| Crystal | Symmetry | System | Functional | Remark | Result |
|---|---|---|---|---|---|
| m-O2Zr | - | Ir_Zr, spin state with total moment 0 μB for defect charge -1 and 1 μB for defect charge -2 | HSE06 | a lower electronic state was found; one charge is never the lowest (negative U); the host also self-traps holes; such energies were too low in their lab check | Eem for hole capture at q = -2 (vertical, if radiative) 1.46 eV |
| cubic diamond (C) | - | Na_C, spin state with total moment 1 μB for defect charge -2 and 0 μB for defect charge -3 | DD-r2SCAN | an unsure charge correction; such values missed their lab check | Eem for electron capture at q = -2 (vertical, if radiative) 0.45 eV; vertical excitation energy from the defect level to the CBM, initial charge state -3 0.73 eV; Eem for hole capture at q = -3 (vertical, if radiative) 4.85 eV; Franck-Condon photoionization energy for hole release from charge -2 5.13 eV |
| m-HfO2 | - | Al_Hf–Al_Hf pair, spin state with total moment 1 μB for defect charge +1 and 0 μB for defect charge 0 | HISS | the same atoms are lower as another defect; such values missed their lab check | Eem for electron capture at q = +1 (vertical, if radiative) 3.55 eV |
| zinc-blende GaAs | F-43m | interstitial Rh, net spin 2 μB at charge +1 and 1 μB at charge 0 | HISS | such values missed their lab check | Eem for electron capture at q = +1 (vertical, if radiative) 0.56 eV; vertical excitation energy from the defect level to the CBM, initial charge state 0 0.94 eV; Eem for hole capture at q = 0 (vertical, if radiative) 0.78 eV; Franck-Condon photoionization energy for hole release from charge +1 1.16 eV |
| w-AlN | - | Al_N, spin state with total moment 0 μB for defect charge +4 and 1 μB for defect charge +3 | DD-r2SCAN | the same atoms are lower as another defect; one charge is never the lowest (negative U); an unsure charge correction; such values missed their lab check | Eem for electron capture at q = +4 (vertical, if radiative) 2.44 eV; vertical excitation energy from the defect level to the CBM, initial charge state +3 5.17 eV; Eem for hole capture at q = +3 (vertical, if radiative) 1.48 eV; Franck-Condon photoionization energy for hole release from charge +4 4.21 eV |
| alpha-GaN | - | Be_Ga–Zn_Ga pair, spin state with total moment 1 μB for defect charge -1 and 0 μB for defect charge -2 | r2SCAN | the pair isn't bound at some charges; such energies were too low in their lab check | Eem for electron capture at q = -1 (vertical, if radiative) 1.36 eV; Franck-Condon photoionization energy for hole release from charge -1 1.01 eV |
| rutile GeO2 | - | Cu_Ge, spin state with total moment 3 μB for defect charge 0 and 2 μB for defect charge -1 | DD-r2SCAN | such values missed their lab check | Eem for electron capture at q = 0 (vertical, if radiative) 2.71 eV; Franck-Condon photoionization energy for hole release from charge 0 2.29 eV |
| bixbyite In2O3 | Ia-3 | Se_O, M_tot = 1 μ_B at q = +3, M_tot = 0 μ_B at q = +2, metastable state at q = +3 | HSE06 | it has rearranged away from the named sites; one charge is never the lowest (negative U); such energies were too low in their lab check | Eem for electron capture at q = +3 (vertical, if radiative) 1.61 eV |
| 4H-CSi | - | Al_C, hexagonal C site, spin moment 1 μB in charge state 0 and 0 μB in charge state -1, metastable in charge state -1 | r2SCAN | the same atoms are lower as another defect; such energies were too low in their lab check | Eem for electron capture at q = 0 (vertical, if radiative) 0.75 eV; vertical excitation energy from the defect level to the CBM, initial charge state -1 1.41 eV; Eem for hole capture at q = -1 (vertical, if radiative) 1.20 eV; Franck-Condon photoionization energy for hole release from charge 0 1.86 eV |
| β-Ga2O3 | C2/m | V_Ga–H_i pair, 4-fold O-coordinated Ga site, mean distance 1.84 Å, total magnetic moment 1 μB for q = +1 and 2 μB for q = 0, metastable configuration for q = +1 | DD-r2SCAN | may be a broken-symmetry spin state; one charge is never the lowest (negative U); the spin is unsure; such values missed their lab check | Eem for electron capture at q = +1 (vertical, if radiative) 2.36 eV; vertical excitation energy from the defect level to the CBM, initial charge state 0 5.16 eV |
| hexagonal La2O3 | P-3m1 | C_O, spin state with total moment 1 μB for defect charge -1 and 0 μB for defect charge -2 | HSE06 | the host also self-traps holes; such energies were too low in their lab check | Eem for hole capture at q = -2 (vertical, if radiative) 2.89 eV; Franck-Condon photoionization energy for hole release from charge -1 4.35 eV |
| α-Al2O3 | R-3c | Ga on Al's site next to a vacancy of O, net spin 0 μB at charge +2 and 1 μB at charge +1, in a metastable form at charge +2 | HISS | one charge is never the lowest (negative U); such values missed their lab check | Eem for electron capture at q = +2 (vertical, if radiative) 3.87 eV; vertical excitation energy from the defect level to the CBM, initial charge state +1 7.26 eV; Eem for hole capture at q = +1 (vertical, if radiative) 2.19 eV; Franck-Condon photoionization energy for hole release from charge +2 5.57 eV |